Simulation summary

We ran r2SCAN meta-GGA on NaBrO₂ (P2₁/c) and found that its magnetic moment is 0.0 μB per atom.
We ran r2SCAN0 on Sr₂₄Hf₅WO₃₆ (P3̄) and found that its theoretical energy band gap is 2.8 eV.